DFT results

With PET-OMat-S (machine-learned potential), we obtain for P substituting for B in W3B2 (P4/mbm) (1 in 12) a ΔE_sub of 1.36 eV. With PBEsol, we obtain for silicon-site gallium (GaSi) in Mn2 Si1 Ta1 (#225) (sublattice concentration 1/8) a ΔE_sub of 1.03 eV. With OFR2, we obtain for indium-site germanium (GeIn) in In1 Ni4 U1 (#216) (sublattice concentration 1/4) (remark: doubtful: it includes the strain energy of another functional's geometry) a ΔE_sub of -0.31 eV. Calculations on Ca substituting for Na in NaC2O2 (P21/c) (1 in 8) with AM05 (remark: doubtful: it includes the strain energy of another functional's geometry) yield a ΔE_sub of -0.80 eV. With HSE06, we obtain for Zn substituting for Ge in La3Al4Ge2 (C2/m) (1 in 6) a ΔE_sub of 0.98 eV. Calculations on lanthanum-site gadolinium (GdLa) in delafossite LaCuO2 (#166) (sublattice concentration 1/13) with r2SCAN (remark: doubtful: it includes the strain energy of another functional's geometry) yield a ΔE_sub of 0.15 eV. Calculations on germanium-site iron (FeGe) in phenacite-type Ge3N4 (sublattice concentration 1/18) with r2SCAN yield a ΔE_sub of 2.04 eV. With optB86b-vdW, we obtain for zirconium-site tin (SnZr) (site 1 of 3) in S1 Se5 Zr3 (#156) (sublattice concentration 1/12) (remark: doubtful: it includes the strain energy of another functional's geometry) a ΔE_sub of 3.73 eV. With PET-OMat-S (machine-learned potential), we obtain for aluminum-site tin (SnAl) in Al1 Pd3 (#140) (sublattice concentration 1/8) a ΔE_sub of 0.74 eV. With TM, we obtain for aluminum-site silicon (SiAl) in Al2 Co1 (#123) (sublattice concentration 1/16) (remark: doubtful: it includes the strain energy of another functional's geometry) a ΔE_sub of -0.12 eV. Calculations on barium-site cesium (CsBa) in Ba1 Ca3 Ir1 (#166) (sublattice concentration 1/7) with r2SCAN yield a ΔE_sub of 0.64 eV. Calculations on germanium-site bismuth (BiGe) in Cu2 Ge1 S3 (#44) (sublattice concentration 1/5) with r²SCAN+D3(BJ)-ATM (remark: doubtful: it includes the strain energy of another functional's geometry) yield a ΔE_sub of 0.66 eV. Calculations on sulfur-site bismuth (BiS) in Ag1 P1 S1 (#62) (sublattice concentration 1/8) with HSE06 yield a ΔE_sub of 1.78 eV. Calculations on zinc-site sodium (NaZn) in B1 ZnO (sublattice concentration 1/27) with r²SCAN+rVV10 (remark: doubtful) yield a ΔE_sub of 0.78 eV. Calculations on Sr substituting for K in K2Pt (Fm-3m) (1 in 16) with LDA (remark: doubtful: it includes the strain energy of another functional's geometry) yield a ΔE_sub of -1.06 eV. Calculations on indium-site lead (PbIn) in Ge2 In1 Sr5 (#69) (sublattice concentration 1/4) with PBEsol yield a ΔE_sub of -0.76 eV. Calculations on B substituting for C in CdC2O4 (P21/c) (1 in 8) with MS0 (remark: doubtful: it includes the strain energy of another functional's geometry) yield a ΔE_sub of -0.55 eV. Calculations on germanium-site zinc (ZnGe) in Au1 Ge1 La1 (#187) (sublattice concentration 1/12) with r2SCAN yield a ΔE_sub of 0.75 eV. With r²SCAN+SOC, we obtain for Tl substituting for In in Ca2Au3InGa4 (P-4m2) (1 in 4) (remark: doubtful: it includes the strain energy of another functional's geometry) a ΔE_sub of 0.63 eV. With vdW-DF-cx, we obtain for Au substituting for Si in B20 CoSi (P213) (1 in 16) (remark: doubtful: it includes the strain energy of another functional's geometry) a ΔE_sub of 3.09 eV. With PBEsol, we obtain for aluminum-site beryllium (BeAl) in Al1 As3 Ga3 P1 (#7) (sublattice concentration 1/4) a ΔE_sub of 0.69 eV. Calculations on silver-site molybdenum (MoAg) in Ag1 C2 N3 (#62) (sublattice concentration 1/8) with r2SCAN yield a ΔE_sub of 1.84 eV. Calculations on cadmium-site indium (InCd) in Ba1 Cd1 O1 Se1 (#186) (sublattice concentration 1/8) with AM05 (remark: doubtful: it includes the strain energy of another functional's geometry) yield a ΔE_sub of 0.67 eV. Calculations on cobalt-site palladium (PdCo) (site 1 of 2) in Co6 Nb1 W1 (#187) (sublattice concentration 1/18) with r2SCAN (remark: doubtful: it includes the strain energy of another functional's geometry) yield a ΔE_sub of -0.64 eV.